| Crystal | Space group | Functional | Hole-band spin splitting [meV] | Spin-splitting coefficient α_VB [eV Å] | Conduction-band spin splitting Δ_c [meV] | Conduction-band spin-splitting constant α [eV Å] |
|---|---|---|---|---|---|---|
| monoclinic Na3SiTe3 | P2_1/c | r2SCAN + SOC | 0.00 | 0.00 | 0.00 | 0.00 |